Q: What does SevenNet-l3i5 (machine-learned potential) give for Cr5Ir(110) surface [P4/mmm, No. 123] (d_slab = 8.0 Å)?
A: The γ_surf is 3.28 J/m².

Task: estimate the HSE06 result for HfTa2Nb2(10-11) surface [R-3m, No. 166] (d_slab = 11.7 Å) (remark: doubtful: it includes the strain energy of another functional's geometry).
Answer: γ_surf 2.63 J/m²